{"compound": "bixbyite In2O3", "space_group": "Ia-3", "system": "Ti on In's site next to interstitial O, charge -1, C1 symmetry", "method": "PBEsol at r2SCAN's lattice", "bond length r(O–Ti) in the defect centre [angstrom]": 1.794}